First-principles data

PBEsol, Reuss's bound at 300 K gives hexagonal Y₃FeAl₃Si₂ (P-62m) a B_R (300 K, PBEsol) of 94.7 GPa.